* bare Al(111) slab, N atom (bonded to O and N) of intact adsorbed N2O, surface concentration Γ = 0.91 nm⁻²: RPBE ΔSCF on r²SCAN+rVV10 geometries (remark: not checked against measurements; at best metastable, as a reacted form is lower) core-level N 1s binding-energy shift (relative to N bonded to N and O in gaseous N2O, after adding the adsorbate-free surface's work function) -9.48 eV
* the reaction CF3C(O)O* → CF3CO* + O* on Ir(100): r²SCAN+rVV10//rev-vdW-DF2 (remark: not checked against measurements) reaction energy for separately adsorbed reactants and products -0.27 eV
* amorphous indium-zinc oxide (1:3 In:Zn), O atom (bonded to 2 In and 2 Zn at 1.92 to 2.10 Å), quenched sample no. 5, free of defects: r²SCAN with semicore states (remark: such values missed their lab check; a learned potential made the glass) ¹⁷O quadrupole coupling constant (C_Q) 1.97 MHz
* 4H-SiC in P63mc, vanadium (V, which isn't a vacancy) on Si's site next to interstitial H, 4H polytype, charge +1, spin 1/2, on the quasi-cubic site of Si, about C1 symmetry, nucleus: Si with 4 C at 1.85 to 1.95 Å and 1 V at 2.62 Å, 2.62 Å from the atom with the most spin: PBEsol on HSE06 geometries (remark: the isotropic part lacks core polarization) ²⁹Si isotropic hf coupling (Axx + Ayy + Azz)/3 -40.5 MHz, ²⁹Si dipolar hyperfine coupling T (A∥ = a_iso + 2T) -1.18 MHz
* bare Co(0001) slab, W atom (in Cl4W; bonded to 4 Cl, and to 5 Co of the surface) of reacted WCl6 (split into Cl4W (on Co) and 2 × Cl (on Co)), surface concentration Γ = 1.19 nm⁻²: PBEsol ΔSCF on r²SCAN+rVV10 geometries (remark: not checked against measurements; other products may be lower; about the mean of a spin-split line; less sure for a transition metal in a compound) W 4f7/2 BE shift from W with 6 bonded Cl neighbors in WCl6 vapor (WF of the adsorbate-free surface added) -5.43 eV
* dissociative (e,2e) reaction of gas-phase BCl2(NiPr2) leading to neutral BCl2 and structurally rearranged NiPr2⁺: B2GP-PLYP-D3(BJ)//ωB97X-D3(BJ) (remark: not checked against measurements) thermodynamic threshold (T = 0 K) 9.80 eV
* SiH4(a) → SiH3(a) + H(a) on Si-terminated t-MoSi2(112) predosed to a coverage of 6.5 I atoms/nm², 1.24 nm² surface supercell: harmonic transition-state theory on optB88-vdW//rev-vdW-DF2 (remark: the same calculation in rev-vdW-DF2 missed its lab check on clean surfaces' barriers; the layer has a lower arrangement that the search missed; the surface itself rearranges) decadic logarithm of the reactive sticking coefficient at 300 °C in the absence of blocking by the layer -12.7
* Ti(N(CH3)2)2Cl2 adsorbed on Si/Ti-terminated C54-TiSi2(131) (axes a < b < c): RPBE//rev-vdW-DF2 (remark: the same calculation in rev-vdW-DF2 missed its lab check) E_ads (negative if bound) -0.91 eV, ΔEf (vs. Ti(s), CH4(g), NH3(g), HCl(g), H2(g)) 0.13 eV